DFT results

Q: What does r2SCAN give for orthorhombic MgO₄SnZn (space group No. 74)?
A: The ε_s is 9.

Task: estimate the PBEsol result for monoclinic O₈Sc₄Sn (space group No. 12).
Answer: ε_s 13

Q: What does PBEsol give for MgV2O6 (space group C2/m) (-0.8% biaxial strain in the (001) plane) (remark: doubtful: this method may have relaxed the cell to another structure than the given one)?
A: The ε_s is 11.

Q: What does PBEsol give for orthorhombic Cd₂SSe₃Zn₂ (space group No. 38) (remark: doubtful)?
A: The ε_s is 11.

Task: estimate the PBEsol result for YBiO2S (space group P3m1).
Answer: ε_s 27

Task: estimate the LDA result for Li2BaCaAs2 (space group P-3m1) (remark: doubtful).
Answer: ε_s 26

Task: estimate the r2SCAN result for SrLa2SnO6 (space group R3).
Answer: ε_s 18

Q: What does PBEsol give for PbBiO2F (space group P21/m) (-1.5% uniaxial strain along [001])?
A: The ε_s is 25.

Task: estimate the r2SCAN result for rhombohedral Cd₃S₆SeZn₄ (space group No. 160).
Answer: ε_s 9

Task: estimate the PBEsol result for GaN ((112̄0) in-plane biaxial strain of +1%).
Answer: ε_s 11
Measurements on unstrained GaN (P63mc) find a static permittivity of 9 (300 K).

Task: estimate the PBEsol result for tetragonal AsB₄P₂Sb (space group No. 115) (remark: doubtful).
Answer: ε_s 11

Task: estimate the PBEsol result for Ag4Au2TaNbS8 (space group P-4m2).
Answer: ε_s 6

Q: What does r2SCAN give for monoclinic Cl₂K (space group No. 12)?
A: The ε_s is 8.

Q: What does PBEsol give for fluorite CaF₂ (sheared by +2.25% between the [110] and [001] axes)?
A: The ε_s is 8.
When unstrained CaF2 (fluorite, Fm-3m) is measured, the static permittivity is 6.81 (at 1 MHz).

Q: What does r2SCAN give for tetragonal Br₅Cs₂ITi (space group No. 107)?
A: The ε_s is 7.

Task: estimate the PBEsol result for rhombohedral AsHRa (space group No. 160) (remark: doubtful).
Answer: ε_s 16